Computed values

intermediate in the aqueous cleavage of the Ge-O bond of GeH2(GeH3)-OH (a cluster model of germanium) by water, 3 further explicit waters, in pure water, associative path; at this point: adduct; B3LYP-D4/C-PCM; distance between the central Ge and the leaving O: 2.162 Å